Simulation summary

Task: estimate the HISS result for a neutral missing Cu atom in Ca1 Cu1 Ni1 Si2 [I-4m2, No. 119] (25-atom cell).
Answer: density of states within about 0.4 eV of the Fermi energy 0.355 states/eV per atom

Q: What does DFT-PBEsol give for an Al-for-Sn substitution in Ni3 Sn1 [I4/mmm, No. 139] (1 in 8)?
A: The density of states within about 0.4 eV of the Fermi energy is 0.966 states/eV per atom.

Task: estimate the DFT (r2SCAN) result for Hf3 Ru2 Ta1 [P4/mmm, No. 123].
Answer: density of states within about 0.4 eV of the Fermi energy 0.595 states/eV per atom

Q: What does vdW-DF give for a Mo-for-Ir substitution in A15 Ti3Ir (1 in 8)?
A: The density of states within about 0.4 eV of the Fermi energy is 1.403 states/eV per atom.